First-principles data

crystal  symmetry  system  functional  remark  result
β-ZrF4 (100) surface  -  reaction Zr(CH3)* + 3 F* → Zr vacancy + ZrF3(CH3)(g) at a top Zr atom (originally bonded to 6 F), in-plane supercell area: 1.54 nm2  HSE06-D3(BJ)//r2SCAN+rVV10  not checked against measurements  desorption energy of the etch product 3.10 eV
an adlayer of C6H6 on Si/Ti-terminated Ti5Si3(0001)  -  1.44 nm² cell  RPBE//rev-vdW-DF2  not checked against measurements; the program warned about an electronic state  mean adsorption energy per adsorbate (negative if bound) (0.7 per nm²) -0.39 eV; mean adsorption energy per adsorbate (negative if bound) (1.4 per nm²) -0.34 eV; mean adsorption energy per adsorbate (negative if bound) (2.1 per nm²) -0.25 eV
β-Ga2O3  C2/m  interstitial N, net spin 0 μB at charge +3 and 1 μB at charge +2, in a metastable form at charge +3  DD-r2SCAN  the same atoms are lower as another defect; the host also self-traps holes; such barriers missed their lab check, and real ones can be far lower  classical capture barrier from the configuration-coordinate curves (hole capture at charge +2) 0.00 eV; Marcus capture barrier (hole capture at charge +2) 0.00 eV
gas-phase dissociative electron attachment e⁻ + Ga(allyl)Me2 → GaMe2 + allyl⁻  -  -  r2SCAN-D4//ωB97X-D3(BJ)  not checked against measurements  thermochemical threshold energy at 0 K 1.96 eV
metal-ferroelectric-metal stack of (001)-oriented P4mm PbTiO3 and Pt(001) electrodes at zero bias  -  single-domain PbO-terminated slab at -1% biaxial misfit strain, 17 cation layers thick, fcc Pt constrained to the slab's in-plane lattice, abrupt contacts  LDA on r2SCAN+rVV10 geometries  the same calculation in r2SCAN+rVV10 missed its lab check; includes any change in the interface's bonding  change in the electron barrier on polarization switching (pointing away from the electrode minus toward it) 0.41 eV
wurtzite AlN with substitutional Be on 6.25% of cations, charge-compensated by N vacancies on 2.08% of the N sublattice  -  zero stress, one Al45Be3N47 SQS supercell, coherent switching path through the planar layered-hexagonal structure  DFT (LDA)  the same calculation in r2SCAN+rVV10 missed its lab check; real films switch at far lower fields  intrinsic coercive field from the path's steepest slope (forward) 24.4 MV/cm; intrinsic coercive field from the path's steepest slope (backward) 24.2 MV/cm
wurtzite GaN with Mg on 25% of the cation sites and Si on 25% of the cation sites  -  stress-free, one quasi-random Ga24Mg12Si12N48 cell  r2SCAN+rVV10  not checked against measurements  electromechanical coupling kt² 3.6 %
zirconium silicate  I41/amd  lanthanum on the zirconium site, energetically preferred configuration in each charge state  hybrid DFT (HSE06)  the supercell may bias an open shell's anisotropy; not checked against measurements  lowest principal value of the elastic dipole (positive if it expands the crystal) (charge +1, Fermi level at the valence band top) 24.3 eV; middle principal value of the elastic dipole (positive if it expands the crystal) (charge +1, Fermi level at the valence band top) 25.2 eV; highest principal value of the elastic dipole (positive if it expands the crystal) (charge +1, Fermi level at the valence band top) 31.6 eV
AbA CaC stacking configuration of the H-WSTe-on-MoSe2 bilayer (Te-W-S, Te facing MoSe2)  -  stacking sequence read from the bottom up, capital letters denote anions, lattice-matched by strain  rev-vdW-DF2  not checked against measurements  electrostatic potential step (vacuum above minus below) -1193.0 mV; interlayer shear mode of rigid layers 17.2 cm-1; interlayer breathing mode of rigid layers 27.4 cm-1
Cd-doped, O-deficient tetragonal Hf0.5Zr0.5O2 (P42/nmc) with Cd on 6.25% of cation sites and compensating vacancies on 3.12% of O sites  -  relaxed lattice parameters and positions (zero stress), one Hf15Zr15Cd2O62 SQS, no configurational averaging  DFT-PBEsol  the same calculation in r2SCAN+rVV10 missed its lab check; the tetragonal cell is distorted, and is tetragonal only on average  energy relative to the polar Pca21 phase -5.6 meV per formula unit
bare Mo(110)  -  bis(ethylcyclopentadienyl)ruthenium adsorbed on a full inhibitor layer of butylphosphonic acid (bound by BuPO3H2 → PC4H10O3* + ½ H2; 5.9 per nm²), 1.54 nm² cell  rev-vdW-DF2//r2SCAN+rVV10  not checked against measurements  molecular adsorption energy (negative if bound) -0.45 eV
AlCl3 adsorbed on amorphous SiO2 with 4.1 Si-CH3 per nm²  -  coverage 0.69 per nm², intact  rev-vdW-DF2//r2SCAN+rVV10  not checked against measurements; one small patch, and a learned potential made the glass  adsorption energy (against half a free Al2Cl6 molecule) -0.55 eV
Mo(CO)5* → Mo(CO)4* + CO* on the Si-terminated (10-11) surface of hexagonal MoSi2  -  -  harmonic transition-state theory on r2SCAN+rVV10//rev-vdW-DF2  the same calculation in rev-vdW-DF2 missed its lab check on barriers; the surface itself rearranges  log10 of the forward rate constant in s⁻¹ (200 °C) 8.5; log10 of the forward rate constant in s⁻¹ (300 °C) 9.3; log10 of the forward rate constant in s⁻¹ (400 °C) 9.9
a-BN (sp²)  -  one Ne atom, passing through the bottleneck of one cell (ring of 6 B and 6 N), centred 1.88 Å from the nearest atom of the undeformed glass, tightest contact Ne to B at 2.17 Å  PBE0-D3(BJ) on r2SCAN+rVV10 geometries  not checked against measurements; the glass is a bond-switching model  barrier to permeation (highest point of the easiest path through the glass, relative to the free gas) 3.10 eV
amorphous In-Ga mixed oxide with a molar In-to-Ga ratio of 3:1  -  54 In atoms, quenched sample no. 4, free of defects  LAK on r2SCAN geometries  such values missed their lab check, which had only other elements; a learned potential made the glass  mean size of the quadrupole coupling C_Q of ¹¹⁵In (over all) 193 MHz; mean size of the quadrupole coupling C_Q of ¹¹⁵In (over the 20 bonded to 5 O) 233 MHz; mean size of the quadrupole coupling C_Q of ¹¹⁵In (over the 33 bonded to 6 O) 165 MHz
gas-phase reaction GeH3I → GeH2I + H  -  -  ωB97M-V//PBE0-D3(BJ) in PySCF  -  bond dissociation enthalpy at 298 K 340.6 kJ/mol